r²SCAN predicts that MoSnS3Se (space group #6) has a density of electronic states g(E) within roughly 0.2 eV on either side of the Fermi level of 0.311 states/eV per atom.
PW91 gives B2 HfCo (remark: not the ground state) a density of electronic states g(E) within roughly 0.2 eV on either side of the Fermi level of 1.066 states/eV per atom, a mean Fermi velocity ⟨vF⟩ of 3.775 10⁵ m/s and a near-EF spin polarization of -13.32 %.
GGA-PBEsol gives TiPtSi2 (space group #11) ((001) biaxial strain, ε = +0.75%) a density of electronic states g(E) within roughly 0.2 eV on either side of the Fermi level of 0.325 states/eV per atom, an E(ε) − E(0) of 1.190 meV atom⁻¹ and an average in-plane stress (tensile positive) of 1.721 GPa.
GGA-PBE predicts that LaMnZn2 (space group #123) ((001) biaxial strain, ε = -1.5%) has a density of electronic states g(E) within roughly 0.2 eV on either side of the Fermi level of 0.738 states/eV per atom, a mean Fermi velocity ⟨vF⟩ of 3.933 10⁵ m/s, a near-EF spin polarization of -7.46 % and a largest local spin magnetic moment μ_spin of 3.301 μB.